PBEsol run on (110) CuMgRhSn surface [F-43m], 11.1 Å thick film finished: density of states within about 0.2 eV of the Fermi level = 0.434 states/eV per atom
MS1 run on Nb3Al2C [P4132], F substituting for C, 1 in 4 finished: substitution energy = -0.28 eV
HISS run on (101) Co2InNb2 surface [P4/mbm], 8.4 Å thick film (remark: doubtful: it includes the strain energy of another functional's geometry) finished: surface energy = 2.20 J/m²
PBEsol run on (010) Co2La2Mg surface [Immm], 5.7 Å thick film finished: surface energy = 0.92 J/m²
r2SCAN run on SrNiH6 [R-3m], (11-20) surface, 9.3 Å film finished: surface energy = 0.63 J/m²
vdW-DF run on rock-salt scandium nitride [Fm-3m], Re on the Sc site (Re(Sc)), substitution level 1/16 (remark: doubtful: it includes the strain energy of another functional's geometry) finished: substitution energy = 4.44 eV
PBEsol run on WMoRu4Ir2 [Amm2], neutral Mo vacancy, 32-atom cell, from the pure elements finished: defect formation energy = 4.18 eV
LDA run on (001) AgCuO2 surface [P21/c], 12.0 Å thick film finished: work function = 5.86 eV